DFT results

SrCrO4 in I41/a, (001) surface, 6.1 Å film / DFT-HSE06 / EA: 3.9 eV
ordered Mg₀.₂₅Cd₀.₇₅S₀.₇₅Se₀.₂₅ in Cm, (010) face, t_film = 8.3 Å / DFT-HSE06 / EA: 3.8 eV
gallium aluminum antimonide (Ga₂AlSb₃) in P6₃mc, (10-10) face, t_film = 3.7 Å / HISS+SOC / EA: 3.5 eV
zirconium lead oxide (ZrPbO₄) in I4₁md, (110) face, t_film = 4.9 Å / DFT-r2SCAN / EA: 6.3 eV
yttrium indium selenide (YInSe₃) in P2₁/m, (010) face, t_film = 8.3 Å / BEEF-vdW / EA: 4.4 eV
copper iodide (CuI), neutral I-site vacancy in a sheet, 36-atom supercell / r²SCAN+D3(BJ)-ATM / EA: 5.0 eV
BaTlAs in P3m1, (11-20) surface, 6.9 Å film / DFT-r2SCAN / EA: 2.5 eV
lithium strontium selenide (Li₂SrSe₂) in P-3m1, (11-20) face, t_film = 8.6 Å / TPSS / EA: 1.9 eV
SnZnSSe, isolated sheet / HSE12s (remark: doubtful) / EA: 3.7 eV
Rb₂HOBr in P2₁/m, (010) face, t_film = 8.8 Å / DFT-PBEsol / EA: 1.5 eV
ordered ScP₀.₅As₀.₅ in R-3m, (11-20) face, t_film = 3.8 Å / r²SCAN+D3(BJ)+SOC / EA: 3.9 eV
lead mercury selenide (PbHg₄Se₅) in Imm2, (100) face, t_film = 6.6 Å / DFT-PBEsol / EA: 4.3 eV
CsYbS2 in R-3m, (11-20) surface, 5.9 Å film / DFT-HSE06 (remark: 4f levels left out) / EA: 1.7 eV
francium selenide (Fr₂Se), (110) slab, ~15 Å thick, outermost Fr replaced by Cs / DFT-HSE06 / EA: 1.5 eV
rocksalt SrPo, (001) face, t_film = 10.1 Å / DFT-PBEsol / EA: 2.7 eV
ordered AgCl₀.₅Br₀.₅ in I-42d, (110) face, t_film = 10.6 Å / MS2 / EA: 4.6 eV